Calculated properties

Q: What does LDA give for titanium trisulfide (Cmcm, No. 63) (+1.5% biaxial strain in the (010) plane, other dimensions held)?
A: The lowest optical phonon frequency at Γ (imaginary shown as negative) is 63.64 1/cm.

Q: What does PBEsol give for M'-YTaO4 (P2/c) (+2% biaxial strain in the (100) plane)?
A: The lowest optical phonon frequency at Γ (imaginary shown as negative) is 106.1 1/cm, the average electronic part of the relative permittivity is 4.655 and the mean long-wavelength refractive index is 2.158.